Simulation summary

Task: estimate the r²SCAN+rVV10 result for MnGe7As8Te20 [P1].
Answer: volume 27.4 Å³/atom

Task: estimate the r²SCAN+rVV10 result for the (210) face of CaYO(BO3) [Pnma].
Answer: ionization energy 5.71 eV

Q: What does RPBE give for the (010) Ac3Cu surface [Pnma] (slab: large)?
A: The adsorption energy of C by RPBE is 1.69 eV, the adsorption energy of CO by RPBE is -1.78 eV and the adsorption energy of C less that of CO by RPBE is 3.47 eV.

Q: What does DFT-r2SCAN give for Cu2ZnSnTe2Se2 [P1]?
A: The shear modulus is 26 GPa and the Young's modulus is 67 GPa.

Task: estimate the DFT-r2SCAN result for GaAl2Sb3 [Cc].
Answer: bulk modulus 55 GPa

Task: estimate the r²SCAN+rVV10 result for Zn5Te4Se [I-4].
Answer: shear modulus 26 GPa and Young's modulus 67 GPa

Q: What does DFT-r2SCAN give for Ca2Au6Ge3 [P-62m]?
A: The formation energy is -0.45 eV/atom.

Task: estimate the r²SCAN+rVV10 result for the (11-20) CdGaAsS surface [R3m].
Answer: semilocal electron affinity 4.43 eV and semilocal ionisation energy 5.46 eV

Q: What does r²SCAN+rVV10 give for Cs8Au8RuI15Br8 [P1]?
A: The bulk modulus is 16 GPa.

Q: What does DFT-r2SCAN give for La4B2N5 [C2/m]?
A: The shear modulus is 74 GPa and the Young's modulus is 188 GPa.

Task: estimate the DFT-r2SCAN result for the (631) W5Mo4 surface [I4/mmm].
Answer: surface energy 3.44 J/m2

Task: estimate the DFT-HSE06 result for NiSnSe [P2_13].
Answer: calculated band gap 0.00 eV